Calculated properties

| compound | system | theory | remark | result |
|---|---|---|---|---|
| HfO2:In (Pca2₁, 6.25% cation-site substitution, 1.56% of O sites vacant for charge balance) | (001) thin film under -2% epitaxial strain, equal biaxial, one Hf30In2O63 SQS supercell, single-domain, Cartesian 1 along the longest lattice vector of the polar cell, 3 along +P with fluorite as the zero of polarization | LDA | not checked against measurements | elastic stiffness coefficient c11 (Voigt notation) 466 GPa; elastic stiffness coefficient c22 (Voigt notation) 414 GPa; elastic stiffness coefficient c33 (Voigt notation) 438 GPa; elastic stiffness coefficient c23 (Voigt notation) 162 GPa; elastic stiffness coefficient c13 (Voigt notation) 159 GPa; elastic stiffness coefficient c12 (Voigt notation) 213 GPa |
| wurtzite AlN with Y on 16.7% of the cation sites | (0001) film at 0% biaxial strain, one quasi-random Al40Y8N48 cell, single domain | r2SCAN | not checked against measurements | elastic stiffness coefficient c11 (Voigt notation) 317 GPa; elastic stiffness coefficient c12 (Voigt notation) 137 GPa; elastic stiffness coefficient c13 (Voigt notation) 116 GPa; elastic stiffness coefficient c33 (Voigt notation) 291 GPa; elastic stiffness coefficient c44 (Voigt notation) 97 GPa |
| Hf0.5Zr0.5O2:Gd (Pca2₁, 12.5% cation-site substitution, 3.12% of O sites vacant for charge balance) | (001) thin film under 0% epitaxial strain, equal biaxial, one Hf14Zr14Gd4O62 SQS supercell, single-domain, Cartesian 1 along the longest lattice vector of the polar cell, 3 along +P with fluorite as the zero of polarization | r2SCAN+rVV10 | not checked against measurements | elastic stiffness coefficient c11 (Voigt notation) 333 GPa; elastic stiffness coefficient c22 (Voigt notation) 374 GPa; elastic stiffness coefficient c33 (Voigt notation) 377 GPa; elastic stiffness coefficient c23 (Voigt notation) 132 GPa; elastic stiffness coefficient c13 (Voigt notation) 117 GPa; elastic stiffness coefficient c12 (Voigt notation) 145 GPa |
| wurtzite AlN with B on 8.33% of the cation sites | (0001) film at -1% biaxial strain, one quasi-random Al44B4N48 cell, single domain | r2SCAN+rVV10 | not checked against measurements | elastic stiffness coefficient c11 (Voigt notation) 446 GPa; elastic stiffness coefficient c12 (Voigt notation) 160 GPa; elastic stiffness coefficient c13 (Voigt notation) 114 GPa; elastic stiffness coefficient c33 (Voigt notation) 423 GPa; elastic stiffness coefficient c44 (Voigt notation) 124 GPa |
| Hf0.5Zr0.5O2:Cd (Pca2₁, 6.25% cation-site substitution, 3.12% of O sites vacant for charge balance) | no applied stress, random alloy modelled by one Hf15Zr15Cd2O62 SQS, single-domain, axis convention: 1 the longest axis, 3 parallel to P on the fluorite-referenced branch | r2SCAN | not checked against measurements | elastic stiffness coefficient c11 (Voigt notation) 344 GPa; elastic stiffness coefficient c22 (Voigt notation) 365 GPa; elastic stiffness coefficient c33 (Voigt notation) 373 GPa; elastic stiffness coefficient c23 (Voigt notation) 127 GPa; elastic stiffness coefficient c13 (Voigt notation) 113 GPa; elastic stiffness coefficient c12 (Voigt notation) 137 GPa |
| ZrO2:Cd (Pca2₁, 6.25% cation-site substitution, 3.12% of O sites vacant for charge balance) | no applied stress, random alloy modelled by one Zr30Cd2O62 SQS, single-domain, axis convention: 1 the longest axis, 3 parallel to P on the fluorite-referenced branch | r2SCAN | not checked against measurements | elastic stiffness coefficient c11 (Voigt notation) 327 GPa; elastic stiffness coefficient c22 (Voigt notation) 351 GPa; elastic stiffness coefficient c33 (Voigt notation) 359 GPa; elastic stiffness coefficient c23 (Voigt notation) 124 GPa; elastic stiffness coefficient c13 (Voigt notation) 107 GPa; elastic stiffness coefficient c12 (Voigt notation) 131 GPa |
| wurtzite GaN doped with Hf (6.25% of cation sites), charge-compensated by cation vacancies (2.08% of cation sites) | cell and ions relaxed to zero stress, one Ga44Hf3N48 SQS cell, single ferroelectric domain | r2SCAN | not checked against measurements | elastic stiffness coefficient c11 (Voigt notation) 328 GPa; elastic stiffness coefficient c12 (Voigt notation) 130 GPa; elastic stiffness coefficient c13 (Voigt notation) 97 GPa; elastic stiffness coefficient c33 (Voigt notation) 348 GPa; elastic stiffness coefficient c44 (Voigt notation) 89 GPa |
| polar orthorhombic (Pca21) HfO2 with W on 12.5% of the cation sites and compensating vacancies on 6.25% of the cation sites | stress-free, one quasi-random Hf26W4O64 cell, single domain, axis 1 the long one and 3 along the polarization as counted from fluorite | r2SCAN | not checked against measurements | elastic stiffness coefficient c11 (Voigt notation) 206 GPa; elastic stiffness coefficient c22 (Voigt notation) 319 GPa; elastic stiffness coefficient c33 (Voigt notation) 325 GPa; elastic stiffness coefficient c23 (Voigt notation) 101 GPa; elastic stiffness coefficient c13 (Voigt notation) 52 GPa; elastic stiffness coefficient c12 (Voigt notation) 92 GPa |
| La-substituted wurtzite AlN (33.3% cation-site substitution) | cell and ions relaxed to zero stress, one Al32La16N48 SQS cell, single ferroelectric domain | LDA | not checked against measurements | elastic stiffness coefficient c11 (Voigt notation) 197 GPa; elastic stiffness coefficient c12 (Voigt notation) 113 GPa; elastic stiffness coefficient c13 (Voigt notation) 106 GPa; elastic stiffness coefficient c33 (Voigt notation) 238 GPa; elastic stiffness coefficient c44 (Voigt notation) 40 GPa |
| ZrO2 in the polar orthorhombic Pca2_1 structure with Gd replacing 3.12% and Sc replacing 3.12% of the cations, charge-balanced by vacancies on 1.56% of the O sites | no applied stress, random alloy modelled by one Zr30GdScO63 SQS, single-domain, axis convention: 1 the longest axis, 3 parallel to P on the fluorite-referenced branch | LDA | not checked against measurements | elastic stiffness coefficient c11 (Voigt notation) 383 GPa; elastic stiffness coefficient c22 (Voigt notation) 382 GPa; elastic stiffness coefficient c33 (Voigt notation) 372 GPa; elastic stiffness coefficient c23 (Voigt notation) 134 GPa; elastic stiffness coefficient c13 (Voigt notation) 130 GPa; elastic stiffness coefficient c12 (Voigt notation) 163 GPa |
| Hf0.5Zr0.5O2:Ce (Pca2₁, Ce on 12.5% of cation sites) | (001) thin film under -2% epitaxial strain, equal biaxial, one Hf14Zr14Ce4O64 SQS supercell, single-domain, Cartesian 1 along the longest lattice vector of the polar cell, 3 along +P with fluorite as the zero of polarization | r2SCAN | not checked against measurements | elastic stiffness coefficient c11 (Voigt notation) 413 GPa; elastic stiffness coefficient c22 (Voigt notation) 398 GPa; elastic stiffness coefficient c33 (Voigt notation) 417 GPa; elastic stiffness coefficient c23 (Voigt notation) 155 GPa; elastic stiffness coefficient c13 (Voigt notation) 141 GPa; elastic stiffness coefficient c12 (Voigt notation) 185 GPa |
| wurtzite AlN with 8.33% Mg and 8.33% Ti on the cation sublattice | (0001)-oriented film at +2% biaxial strain, single Al40Mg4Ti4N48 special quasirandom structure, monodomain | LDA | not checked against measurements | elastic stiffness coefficient c11 (Voigt notation) 330 GPa; elastic stiffness coefficient c12 (Voigt notation) 124 GPa; elastic stiffness coefficient c13 (Voigt notation) 120 GPa; elastic stiffness coefficient c33 (Voigt notation) 232 GPa; elastic stiffness coefficient c44 (Voigt notation) 116 GPa |
| polar orthorhombic (Pca21) Hf0.5Zr0.5O2 with Mg on 3.12% of the cation sites and compensating vacancies on 1.56% of the O sites | (001) film at -2% biaxial strain, one quasi-random Zr16Hf15MgO63 cell, single domain, axis 1 the long one and 3 along the polarization as counted from fluorite | r2SCAN | not checked against measurements | elastic stiffness coefficient c11 (Voigt notation) 429 GPa; elastic stiffness coefficient c22 (Voigt notation) 401 GPa; elastic stiffness coefficient c33 (Voigt notation) 422 GPa; elastic stiffness coefficient c23 (Voigt notation) 150 GPa; elastic stiffness coefficient c13 (Voigt notation) 133 GPa; elastic stiffness coefficient c12 (Voigt notation) 189 GPa |
| La-substituted wurtzite AlN (8.33% cation-site substitution) | (0001)-oriented film at +2% biaxial strain, single Al44La4N48 special quasirandom structure, monodomain | r2SCAN+rVV10 | not checked against measurements | elastic stiffness coefficient c11 (Voigt notation) 308 GPa; elastic stiffness coefficient c12 (Voigt notation) 111 GPa; elastic stiffness coefficient c13 (Voigt notation) 104 GPa; elastic stiffness coefficient c33 (Voigt notation) 293 GPa; elastic stiffness coefficient c44 (Voigt notation) 105 GPa |
| B-substituted wurtzite Ga0.75Sc0.25N (8.33% cation-site substitution) | cell and ions relaxed to zero stress, one Ga32Sc12B4N48 SQS cell, single ferroelectric domain | LDA | not checked against measurements | elastic stiffness coefficient c11 (Voigt notation) 275 GPa; elastic stiffness coefficient c12 (Voigt notation) 134 GPa; elastic stiffness coefficient c13 (Voigt notation) 117 GPa; elastic stiffness coefficient c33 (Voigt notation) 266 GPa; elastic stiffness coefficient c44 (Voigt notation) 77 GPa |
| wurtzite Zn0.67Mg0.33O with Ge on 2.08% of the cation sites and compensating vacancies on 2.08% of the cation sites | stress-free, one quasi-random Zn30Mg16GeO48 cell, single domain | PBEsol | not checked against measurements | elastic stiffness coefficient c11 (Voigt notation) 186 GPa; elastic stiffness coefficient c12 (Voigt notation) 108 GPa; elastic stiffness coefficient c13 (Voigt notation) 93 GPa; elastic stiffness coefficient c33 (Voigt notation) 166 GPa; elastic stiffness coefficient c44 (Voigt notation) 39 GPa |
| Hf0.5Zr0.5O2:Fe (Pca2₁, 18.8% cation-site substitution, 4.69% of O sites vacant for charge balance) | no applied stress, random alloy modelled by one Hf13Zr13Fe6O61 SQS, single-domain, axis convention: 1 the longest axis, 3 parallel to P on the fluorite-referenced branch | PBEsol | not checked against measurements; the gap is narrow, which makes responses unsure; an electronic state is unsure | elastic stiffness coefficient c11 (Voigt notation) 305 GPa; elastic stiffness coefficient c22 (Voigt notation) 333 GPa; elastic stiffness coefficient c33 (Voigt notation) 327 GPa; elastic stiffness coefficient c23 (Voigt notation) 114 GPa; elastic stiffness coefficient c13 (Voigt notation) 103 GPa; elastic stiffness coefficient c12 (Voigt notation) 130 GPa |
| HfO2 in the polar orthorhombic Pca2_1 structure with Al replacing 12.5% and Si replacing 6.25% of the cations, charge-balanced by vacancies on 3.12% of the O sites | no applied stress, random alloy modelled by one Hf26Al4Si2O62 SQS, single-domain, axis convention: 1 the longest axis, 3 parallel to P on the fluorite-referenced branch | PBEsol | not checked against measurements | elastic stiffness coefficient c11 (Voigt notation) 282 GPa; elastic stiffness coefficient c22 (Voigt notation) 336 GPa; elastic stiffness coefficient c33 (Voigt notation) 332 GPa; elastic stiffness coefficient c23 (Voigt notation) 115 GPa; elastic stiffness coefficient c13 (Voigt notation) 101 GPa; elastic stiffness coefficient c12 (Voigt notation) 129 GPa |
| Hf0.5Zr0.5O2:Y (Pca2₁, 18.8% cation-site substitution, 4.69% of O sites vacant for charge balance) | no applied stress, random alloy modelled by one Hf13Zr13Y6O61 SQS, single-domain, axis convention: 1 the longest axis, 3 parallel to P on the fluorite-referenced branch | PBEsol | not checked against measurements; the polar phase is strongly distorted; a more distorted form of the stress-free polar phase is lower | elastic stiffness coefficient c11 (Voigt notation) 330 GPa; elastic stiffness coefficient c22 (Voigt notation) 367 GPa; elastic stiffness coefficient c33 (Voigt notation) 355 GPa; elastic stiffness coefficient c23 (Voigt notation) 124 GPa; elastic stiffness coefficient c13 (Voigt notation) 105 GPa; elastic stiffness coefficient c12 (Voigt notation) 133 GPa |
| wurtzite GaN with In on 8.33% of the cation sites | (0001) film at -3% biaxial strain, one quasi-random Ga44In4N48 cell, single domain | LDA | not checked against measurements | elastic stiffness coefficient c11 (Voigt notation) 396 GPa; elastic stiffness coefficient c12 (Voigt notation) 181 GPa; elastic stiffness coefficient c13 (Voigt notation) 118 GPa; elastic stiffness coefficient c33 (Voigt notation) 456 GPa; elastic stiffness coefficient c44 (Voigt notation) 84 GPa |
| polar orthorhombic (Pca21) HfO2 with Ca on 6.25% of the cation sites and Mo on 6.25% of the cation sites | stress-free, one quasi-random Hf28Ca2Mo2O64 cell, single domain, axis 1 the long one and 3 along the polarization as counted from fluorite | r2SCAN+rVV10 | not checked against measurements | elastic stiffness coefficient c11 (Voigt notation) 350 GPa; elastic stiffness coefficient c22 (Voigt notation) 382 GPa; elastic stiffness coefficient c33 (Voigt notation) 375 GPa; elastic stiffness coefficient c23 (Voigt notation) 123 GPa; elastic stiffness coefficient c13 (Voigt notation) 102 GPa; elastic stiffness coefficient c12 (Voigt notation) 131 GPa |
| Hf0.25Zr0.75O2:Sc (Pca2₁, 6.25% cation-site substitution, 1.56% of O sites vacant for charge balance) | no applied stress, random alloy modelled by one Zr23Hf7Sc2O63 SQS, single-domain, axis convention: 1 the longest axis, 3 parallel to P on the fluorite-referenced branch | HSE06 | not checked against measurements | elastic stiffness coefficient c11 (Voigt notation) 348 GPa; elastic stiffness coefficient c22 (Voigt notation) 397 GPa; elastic stiffness coefficient c33 (Voigt notation) 399 GPa; elastic stiffness coefficient c23 (Voigt notation) 130 GPa; elastic stiffness coefficient c13 (Voigt notation) 102 GPa; elastic stiffness coefficient c12 (Voigt notation) 135 GPa |
| In-substituted wurtzite AlN (8.33% cation-site substitution) | (0001)-oriented film at 0% biaxial strain, single Al44In4N48 special quasirandom structure, monodomain | LDA | not checked against measurements | elastic stiffness coefficient c11 (Voigt notation) 376 GPa; elastic stiffness coefficient c12 (Voigt notation) 140 GPa; elastic stiffness coefficient c13 (Voigt notation) 111 GPa; elastic stiffness coefficient c33 (Voigt notation) 362 GPa; elastic stiffness coefficient c44 (Voigt notation) 107 GPa |
| Hf0.5Zr0.5O2:Ge (Pca2₁, Ge on 6.25% of cation sites) | (001) thin film under -1% epitaxial strain, equal biaxial, one Hf15Zr15Ge2O64 SQS supercell, single-domain, Cartesian 1 along the longest lattice vector of the polar cell, 3 along +P with fluorite as the zero of polarization | r2SCAN+rVV10 | not checked against measurements | elastic stiffness coefficient c11 (Voigt notation) 370 GPa; elastic stiffness coefficient c22 (Voigt notation) 397 GPa; elastic stiffness coefficient c33 (Voigt notation) 407 GPa; elastic stiffness coefficient c23 (Voigt notation) 141 GPa; elastic stiffness coefficient c13 (Voigt notation) 111 GPa; elastic stiffness coefficient c12 (Voigt notation) 152 GPa |
| HfO2:Si (Pca2₁, Si on 6.25% of cation sites) | no applied stress, random alloy modelled by one Hf30Si2O64 SQS, single-domain, axis convention: 1 the longest axis, 3 parallel to P on the fluorite-referenced branch | LDA | not checked against measurements | elastic stiffness coefficient c11 (Voigt notation) 350 GPa; elastic stiffness coefficient c22 (Voigt notation) 392 GPa; elastic stiffness coefficient c33 (Voigt notation) 396 GPa; elastic stiffness coefficient c23 (Voigt notation) 142 GPa; elastic stiffness coefficient c13 (Voigt notation) 113 GPa; elastic stiffness coefficient c12 (Voigt notation) 141 GPa |
| Sr-substituted wurtzite Zn0.67Mg0.33O (8.33% cation-site substitution) | cell and ions relaxed to zero stress, one Zn28Mg16Sr4O48 SQS cell, single ferroelectric domain | r2SCAN+rVV10 | not checked against measurements | elastic stiffness coefficient c11 (Voigt notation) 181 GPa; elastic stiffness coefficient c12 (Voigt notation) 113 GPa; elastic stiffness coefficient c13 (Voigt notation) 99 GPa; elastic stiffness coefficient c33 (Voigt notation) 166 GPa; elastic stiffness coefficient c44 (Voigt notation) 38 GPa |
| ZrO2:Ba (Pca2₁, 6.25% cation-site substitution, 3.12% of O sites vacant for charge balance) | (001) thin film under -2% epitaxial strain, equal biaxial, one Zr30Ba2O62 SQS supercell, single-domain, Cartesian 1 along the longest lattice vector of the polar cell, 3 along +P with fluorite as the zero of polarization | r2SCAN | not checked against measurements | elastic stiffness coefficient c11 (Voigt notation) 381 GPa; elastic stiffness coefficient c22 (Voigt notation) 315 GPa; elastic stiffness coefficient c33 (Voigt notation) 348 GPa; elastic stiffness coefficient c23 (Voigt notation) 121 GPa; elastic stiffness coefficient c13 (Voigt notation) 117 GPa; elastic stiffness coefficient c12 (Voigt notation) 158 GPa |
| wurtzite AlN with 4.17% Mg and 4.17% Si on the cation sublattice | cell and ions relaxed to zero stress, one Al44Mg2Si2N48 SQS cell, single ferroelectric domain | HSE06 | not checked against measurements | elastic stiffness coefficient c11 (Voigt notation) 399 GPa; elastic stiffness coefficient c12 (Voigt notation) 139 GPa; elastic stiffness coefficient c13 (Voigt notation) 109 GPa; elastic stiffness coefficient c33 (Voigt notation) 374 GPa; elastic stiffness coefficient c44 (Voigt notation) 121 GPa |
| Lu-substituted wurtzite GaN (8.33% cation-site substitution) | cell and ions relaxed to zero stress, one Ga44Lu4N48 SQS cell, single ferroelectric domain | LDA | not checked against measurements | elastic stiffness coefficient c11 (Voigt notation) 332 GPa; elastic stiffness coefficient c12 (Voigt notation) 139 GPa; elastic stiffness coefficient c13 (Voigt notation) 112 GPa; elastic stiffness coefficient c33 (Voigt notation) 346 GPa; elastic stiffness coefficient c44 (Voigt notation) 87 GPa |
| wurtzite GaN with Li on 8.33% of the cation sites and Si on 16.7% of the cation sites | stress-free, one quasi-random Ga36Si8Li4N48 cell, single domain | r2SCAN | not checked against measurements | elastic stiffness coefficient c11 (Voigt notation) 344 GPa; elastic stiffness coefficient c12 (Voigt notation) 120 GPa; elastic stiffness coefficient c13 (Voigt notation) 88 GPa; elastic stiffness coefficient c33 (Voigt notation) 380 GPa; elastic stiffness coefficient c44 (Voigt notation) 97 GPa |
| Hf0.5Zr0.5O2 (Pca2₁) | (111) thin film under +2% epitaxial strain, equal biaxial, one Hf16Zr16O64 SQS supercell, single-domain, Cartesian 1 along the longest lattice vector of the polar cell, 3 along +P with fluorite as the zero of polarization | r2SCAN+rVV10 | not checked against measurements | elastic stiffness coefficient c11 (Voigt notation) 318 GPa; elastic stiffness coefficient c22 (Voigt notation) 385 GPa; elastic stiffness coefficient c33 (Voigt notation) 380 GPa; elastic stiffness coefficient c23 (Voigt notation) 116 GPa; elastic stiffness coefficient c13 (Voigt notation) 83 GPa; elastic stiffness coefficient c12 (Voigt notation) 112 GPa |
| polar orthorhombic (Pca21) Hf0.5Zr0.5O2 with Nb on 12.5% of the cation sites and compensating vacancies on 3.12% of the cation sites | stress-free, one quasi-random Zr14Hf13Nb4O64 cell, single domain, axis 1 the long one and 3 along the polarization as counted from fluorite | r2SCAN | not checked against measurements | elastic stiffness coefficient c11 (Voigt notation) 289 GPa; elastic stiffness coefficient c22 (Voigt notation) 347 GPa; elastic stiffness coefficient c33 (Voigt notation) 351 GPa; elastic stiffness coefficient c23 (Voigt notation) 107 GPa; elastic stiffness coefficient c13 (Voigt notation) 73 GPa; elastic stiffness coefficient c12 (Voigt notation) 100 GPa |